GGA-PBEsol gives Fe3PtNi4 in #166 (+0.75% biaxial strain parallel to (0001)) a mean density of states in a window of roughly ±0.2 eV centred on EF of 1.002 states/eV per atom, a spin polarization around the Fermi energy of -67.94 %, a maximum site-projected spin moment of 2.648 μ_B, a strain energy Es of 1.488 meV per atom and a mean in-plane normal stress in the tension-positive convention of 3.250 GPa. SevenNet-l3i5+D3(BJ) (machine-learned potential) predicts that Al3InN4 in Amm2 (Imm2 order) has a volume of 11.6 Å³/atom. PBE+D3(BJ) predicts that ZrWS4 in P-6m2 has a volume of 19.3 Å³/atom. EAM (force field) predicts that Ta2MoCo9 in #160 (+0.8% biaxial strain parallel to (0001)) has a strain energy Es of 1.725 meV per atom and a mean in-plane normal stress in the tension-positive convention of 2.778 GPa. GGA-PBE gives Mn2SeSO8 in Amm2 (spins alternating (100) planes) a maximum site-projected spin moment of 4.470 μ_B and an energy referenced to the solution from a ferromagnetic initial guess of -33.95 meV per Mn atom. GGA-PBE predicts that a sheet of GeS (+1.5% uniaxial strain along a shortest lattice vector) has a valence band maximum below the vacuum level of 5.06 eV. PET-OMat-S (machine-learned potential) predicts that ordered Zr0.5Ti0.5O2 in #4 (-3% [010] uniaxial strain) has a strain energy Es of 7.711 meV per atom and a uniaxial stress σ (positive in tension) of -7.461 GPa. GW (G₀W₀@LDA) gives ordered In0.5Al0.5P0.5Sb0.5 in #25 (-2% [001] uniaxial strain) a computed direct band gap of 0.595 eV. GGA-PBE gives ordered Ba0.5Sr0.5Hf0.5Ti0.5O3 in #8 (-2% [001] uniaxial strain) a computed direct band gap of 2.386 eV. GGA-PBE predicts that Hf2TiVS8 in #6 has a ρ_calc of 4.409 g/cm³, an average nearest-neighbor distance ⟨dNN⟩ of 2.355 angstrom, a cell length a of 4.991 angstrom, a lattice parameter b of 4.913 angstrom, a unit-cell edge length c of 10.94 angstrom and a lattice angle β of the conventional cell of 90.39 °. GGA-PBE predicts that MnBi2Se2Te2 in #160 (+2% biaxial strain parallel to (0001)) has a maximum site-projected spin moment of 4.258 μ_B. GGA-PBEsol predicts that ordered PdSi0.25Ge0.75 in #6 has a mean density of states in a window of roughly ±0.2 eV centred on EF of 0.283 states/eV per atom. PBE+U gives MnAl2F9 in Cmcm a volume of 13.6 Å³/atom. EAM (force field) predicts that W2Ni in Fm-3m (remark: without LO-TO splitting) has a top zone-centre optical mode of 250 cm^-1. r²SCAN predicts that B-Ta2O5 (under +2.25% shear between [001] and [010]) has an average nearest-neighbor distance ⟨dNN⟩ of 1.894 angstrom, a minimum distance from Ta to its nearest neighbors of 1.839 angstrom and a d_max from Ta to its first coordination shell of 2.196 angstrom. PET-MAD-S 1.6 (machine-learned potential) gives ordered Hf0.75Zr0.25O2 in #115 (+1% biaxial strain parallel to (100)) a strain energy Es of 2.167 meV per atom and a mean in-plane normal stress in the tension-positive convention of 2.975 GPa. PET-OMat-S+D3(BJ) (machine-learned potential) gives ordered AlSe0.5S0.5 in #187 a c44 of 8.90 GPa. rigid-ion Morse (force field) predicts that ordered Ba0.5Sr0.5TiO3 in #8 (-1.6% biaxial strain parallel to (010)) (remark: doubtful) has a strain energy Es of 7.177 meV per atom and a mean in-plane normal stress in the tension-positive convention of -5.925 GPa. GGA-PBE gives Ni5Au3 in I4/mmm (-1% biaxial strain in the (110) plane) a mean density of states in a window of roughly ±0.2 eV centred on EF of 1.483 states/eV per atom, a spin polarization around the Fermi energy of -73.24 %, a maximum site-projected spin moment of 0.573 μ_B, a strain energy Es of 1.611 meV per atom and a mean in-plane normal stress in the tension-positive convention of -1.969 GPa. GGA-PBEsol gives rhombohedral AlF3 (+3% biaxial strain parallel to (0001)) a cell length a of 5.129 angstrom, a unit-cell edge length c of 12.43 angstrom, a ρ_calc of 2.955 g/cm³, an average nearest-neighbor distance ⟨dNN⟩ of 1.812 angstrom, a minimum distance from Al to its nearest neighbors of 1.812 angstrom and a d_max from Al to its first coordination shell of 1.812 angstrom. As measured, unstrained AlF3 (D0_14, R-3c) has a = 4.92, c = 12.48 Å. As measured, unstrained AlF3 (trigonal, R-3c) has a density of 3.1 g/cm³. GGA-PBE predicts that CrB3P in P21/c has a net magnetization of 0.00 μ_B/atom. GW (G₀W₀@PBE) predicts that ordered In0.5Al0.5P in #115 has a computed direct band gap of 2.442 eV. When In0.5Al0.5P (alloy, F-43m) is measured, the smallest direct gap is 2.61 eV (film, 6e+17 carriers per cm³, p-type cladding layer in laser structure, photoreflectance). HSE06+D3(BJ) gives SbP4TaO10 in #7 (-1.5% biaxial strain parallel to (010)) a computed band gap of 2.57 eV. GGA-PBEsol gives SrIn2Al2 in Imm2 a volume of 24.9 Å³/atom.